Simulation summary

We ran DFT-r2SCAN on the CaYRh4Sn2(11-20) surface [#187] (11.1 Å thin film) and found that its workfunction is 4.0 eV. We ran DFT-r2SCAN on a film with its surfaces parallel to the (100) planes of MoRu2Ni (approximately 8 Å in thickness, {11-20}-oriented in the parent hexagonal frame, cobalt in place of the outermost nickel) (remark: doubtful) and found that its workfunction is 4.3 eV. When the Ti5Mo(110) surface [#2] (7.9 Å thin film) is calculated with r2SCAN+SOC, the workfunction is 3.9 eV. We ran DFT-PBEsol on a film with its surfaces parallel to the (110) planes of Mn2FeGa (thickness ≈ 8 Å, Sn substituted for the outermost Ga) (remark: doubtful: the cells may be in different spin or electronic states, so their differences needn't come from the stated change) and found that its workfunction is 4.6 eV.